Simulation summary

compound	system	functional	remark	result
pristine W(110)	one impact of a neutral 25 eV Ar atom, incident along the normal, aimed at a point 0.1 Å from the highest W atom, on a line that passes 0.10 Å from W at the top and 1.48 Å from W 2.1 Å below the top, slab at 0 K, depths below the host's highest atom, negative above it	r2SCAN molecular dynamics	one trajectory, not a mean	projectile kinetic energy at 39.4 fs 11.06 eV; projectile kinetic energy at 48 fs 12.40 eV; projectile kinetic energy at 56.4 fs 12.66 eV; projectile kinetic energy at 64.7 fs 12.70 eV
pristine Pt(111)	one impact of a neutral 6.8 eV Xe atom, incident at 45° from the normal, on a line that passes 1.40 Å from Pt at the top and 1.12 Å from Pt at the top, slab at 0 K, depths below the host's highest atom, negative above it	r2SCAN molecular dynamics	one trajectory, not a mean	projectile kinetic energy at 128.4 fs 3.43 eV; projectile kinetic energy at 134.2 fs 3.21 eV; projectile kinetic energy at 191.9 fs 3.77 eV; projectile kinetic energy at 246.3 fs 3.94 eV; projectile kinetic energy at 300.4 fs 3.89 eV; projectile kinetic energy at 354.9 fs 3.85 eV